Simulation summary

When Rb2TaNiS4 (Fddd, No. 70) is calculated with r2SCAN+rVV10, the electron effective mass me* along the b direction is 5.5 m_0 and the effective electron mass in the a direction is 7.8 m_0.
When Rb6Au2OF (R-3m, No. 166) is calculated with r2SCAN+rVV10, the C_abs/V of a small sphere in water (400–700 nm) is 5.3 μm²/μm³ and the C_abs/V of a small sphere in water (700–1350 nm) is 20 μm²/μm³.
When U3Si (triuranium silicide) (Pm-3m, No. 221) is calculated with r2SCAN, the CIELAB lightness is 84, the CIELAB a* is 2, the b* coordinate in CIELAB colour space is 5 and the CIELAB chroma C* is 5.
We ran r2SCAN on NaPtO3 (R-3, No. 148) and found that its Drude plasma frequency is 0.58 eV, its rms electron group velocity at EF is 1.79 ×10⁵ m/s, its ρλ is 293 ×10⁻¹⁶ Ω m², its ħω_p,min is 0.09 eV, its plasma frequency along the direction where it is highest is 0.71 eV and its ρ × λ (best axis) is 198 ×10⁻¹⁶ Ω m².
We ran r2SCAN on Pd4InSe8 (F-43m) and found that its EFG tensor eigenvalue Vzz for In is 0.00 ×10²¹ V/m².
We ran r2SCAN on Ti3RhN (Pm-3m) and found that its formation energy from the elements is -1.13 eV per atom.
When C15H19ClN2OS (P-1, No. 2) is calculated with r2SCAN+rVV10, the hole effective mass at 2° from [1−10] is 34 m_0.
When LiErP4O12 (lithium erbium tetraphosphate) (C2/c, No. 15) is calculated with r2SCAN, the formation energy from the elements is -2.68 eV per atom.
When Ba5PbI4 (I4/m, No. 87) is calculated with r2SCAN+rVV10, the CIELAB lightness is 55, the CIELAB a* is 2, the b* coordinate in CIELAB colour space is 5 and the CIELAB chroma C* is 5.
When SrFeBP2O8(OH)2 (C2/c, No. 15) is calculated with r2SCAN+U, the second-order elastic constant C46 is -11.7 GPa.
We ran r2SCAN+U on KPuBr6 (R-3) and found that its modulus of the Pu atomic spin moment with SO coupling is 3.44 μ_B.
When HfRh4Zn2Al (P4/mmm, No. 123) is calculated with r2SCAN, the Drude plasma frequency is 4.08 eV, the rms electron group velocity at EF is 6.31 ×10⁵ m/s, the ρλ is 21.1 ×10⁻¹⁶ Ω m², the ħω_p,min is 3.97 eV, the plasma frequency along the direction where it is highest is 4.30 eV and the ρ × λ (best axis) is 19.7 ×10⁻¹⁶ Ω m².
We ran r2SCAN+rVV10 on C16H12CoN2O6 (P21/c, No. 14) and found that its modulus of rigidity is 9.3 GPa, its Young's modulus E is 24.7 GPa, its Poisson's ratio ν is 0.32, its ρ is 1.78 g/cm^3, its hydrostatic bulk modulus is 19.4 GPa and its Ranganathan–Ostoja-Starzewski anisotropy index is 2.4.
We ran r2SCAN on Ta3GaB2 (P63/mmc, No. 194) and found that its imaginary dielectric function ε2 (interband only) at 3 eV is 16 and its imaginary dielectric function ε2 (interband only) at 5 eV is 14.
We ran r2SCAN shifted to the HSE06 gap on Ba2AlAmO5 (P21, No. 4) and found that its real part of the refractive index at 589 nm with the electric field 51° off the a axis is 1.90, its refractive index along the b axis at 589 nm is 2.30 and its n at 589 nm along the indicatrix axis 24° from the crystallographic c axis is 2.35.
We ran r2SCAN+rVV10 on Cs2NiRh2Se4 (Fmmm) and found that its magnetic moment per atom is 0.00 μ_B/atom.
We ran r2SCAN on ZrTi2Ni4As4 (Pm, No. 6) and found that its (ρλ)_max (worst transport axis) is 98.5 ×10⁻¹⁶ Ω m².
We ran r2SCAN+rVV10 on Sb3Se4 (R-3m, No. 166) and found that its Sb–Se nearest-neighbor distance is 2.79 Å.
When TiCrAg (P4/nmm) is calculated with r2SCAN, the shortest Cr–Cr bond length is 2.50 Å, the Ti–Cr nearest-neighbor distance is 2.69 Å and the shortest Ag–Ag bond length is 2.91 Å.
When Zr5Al4 (P63/mcm) is calculated with r2SCAN, the free-carrier plasma energy without interband screening is 2.80 eV, the minimum unscreened plasma energy over polarizations is 2.18 eV, the lowest plasmon energy is 16.15 eV, the quasi-static Q_LSPR (−ε1/ε2) at 633 nm is 0.04, the fraction of incident sunlight absorbed by an opaque specimen is 44 % and the visible light transmittance of a 10 nm film is 26 %.
We ran r2SCAN on CrAsTe (Pca21, No. 29) and found that its modulus of rigidity is 54.0 GPa, its Young's modulus E is 131 GPa, its Poisson's ratio ν is 0.21, its ρ is 6.45 g/cm^3, its hydrostatic bulk modulus is 76.1 GPa and its Ranganathan–Ostoja-Starzewski anisotropy index is 0.11.
When C13H20Br2O5 (P1) is calculated with r2SCAN+rVV10, the energy separation ΔE to the next valence band is 0.25 eV.
When Ba8AgN2 (C2/m, No. 12) is calculated with r2SCAN+rVV10, the second-order elastic constant C46 is 0.7 GPa.
When BaFeCr2O8 (C2/m, No. 12) is calculated with r2SCAN+U shifted to the HSE06 gap, the real part of the refractive index at 589 nm with the electric field 28° off the a axis is 1.47, the n at 589 nm along the indicatrix axis 23° from the crystallographic c axis is 2.13 and the refractive index along the b axis at 589 nm is 2.19.
We ran r2SCAN+rVV10 on Ta2WSeS5 (Cm, No. 8) and found that its free-carrier plasma energy without interband screening is 2.82 eV, its minimum unscreened plasma energy over polarizations is 0.43 eV, its lowest plasmon energy is 1.12 eV, its width of the transparent window on the high-energy side of the plasmon is 1.04 eV, its fraction of incident sunlight absorbed by an opaque specimen is 69 % and its visible light transmittance of a 10 nm film is 71 %.
We ran r2SCAN+U on MnGa2O4 (manganese gallate) (C2/m, No. 12) and found that its formation energy from the elements is -2.07 eV per atom.
We ran r2SCAN on SrIn2 (P63/mmc) and found that its Drude plasma frequency is 1.53 eV, its rms electron group velocity at EF is 5.07 ×10⁵ m/s, its ρλ is 113 ×10⁻¹⁶ Ω m², its ħω_p,min is 1.09 eV, its plasma frequency along the direction where it is highest is 1.71 eV and its ρ × λ (best axis) is 92.7 ×10⁻¹⁶ Ω m².
We ran r2SCAN on ScTa2S4 (Imm2, No. 44) and found that its EFG tensor eigenvalue Vzz for Sc is -2.11 ×10²¹ V/m², its asymmetry parameter of the electric field gradient at Sc is 0.57, its modulus of the scandium nuclear quadrupole coupling e²Qq/h is 11.2 MHz, its highest Sc NQR frequency is 2.32 MHz, its EFG tensor eigenvalue Vzz for Ta is -9.46 ×10²¹ V/m² and its asymmetry parameter of the electric field gradient at Ta is 0.41.
When YSc2MgPt2 (P-3m1, No. 164) is calculated with r2SCAN, the C_abs/V of a small sphere in water (400–700 nm) is 23 μm²/μm³ and the C_abs/V of a small sphere in water (700–1350 nm) is 5.8 μm²/μm³.
When Sr2RhPtZn6 (Fm-3m, No. 225) is calculated with r2SCAN, the free-carrier plasma energy without interband screening is 4.02 eV, the lowest plasmon energy is 12.13 eV, the fraction of incident sunlight absorbed by an opaque specimen is 58 %, the visible light transmittance of a 10 nm film is 42 % and the mean imaginary part of the interband dielectric function from 800 to 2500 nm is 5.7.
When MgZn2Ga5 (Immm, No. 71) is calculated with r2SCAN, the number of 3d electrons per zinc atom in filled states is 9.9, the Zn 3d-band center vs. EF (occupied states) is -8.09 eV, the number of 4s electrons per gallium atom in filled states is 1.3, the Ga 4s-band center vs. EF (occupied states) is -6.15 eV, the number of 4p electrons per gallium atom in filled states is 2.4 and the Ga 4p-band center vs. EF (occupied states) is -4.20 eV.
When DyScO2Se (P21/m, No. 11) is calculated with r2SCAN, the Sc–O nearest-neighbor distance is 2.04 Å, the Dy–O nearest-neighbor distance is 2.22 Å and the Sc–Se nearest-neighbor distance is 2.74 Å.